DFT results

According to HSE06 on r²SCAN geometries, an O atom (bonded to 1 In, 2 Ga and 1 Zn; 3.86 Å from the defect) at an O vacancy (charge +2; the missing O was bonded to 1 In, 1 Ga and 1 Zn; nearest metals Ga at 2.1 Å, Zn at 2.1 Å, In at 2.5 Å, Ga at 3.0 Å and Zn at 3.4 Å) in am-InGaZnO4 (remark: such values missed their lab check; a learned potential made the glass; the sign means little, as η is near 1) has a C_Q(¹⁷O) of -2.70 MHz.